Simulation summary

1. β-Si3N4 (P63/m), Mg on Si's site, neutral, 2 unpaired electrons, 1e20 defects/cm³, averaged over directions: HSE06 (partly with r²SCAN force constants) + T-matrix and Boltzmann transport (remark: the same calculation in r2SCAN missed its lab check; leaves out scattering by the defect's spin or reorientation; this method makes the pure crystal's conductivity far too high; the force constants are rough) lattice thermal conductivity at 200 K 98.2 W/(m K), lattice thermal conductivity at 400 K 58.6 W/(m K), lattice thermal conductivity at 600 K 43.7 W/(m K)